Computed values

formula	symmetry	case	theory	volume [Å³/atom]
Si5Ge6C	Pm	-	PET-OMAD-S (machine-learned potential)	19.5
CdPb3Te4	P-43m	-	GFN1-xTB (tight binding)	42.1
BiLu2O2	I4/mmm	-	r2SCAN	19.1
CoTiSi	P-62m	(10-10) in-plane biaxial strain of -4.5%	r2SCAN	12.1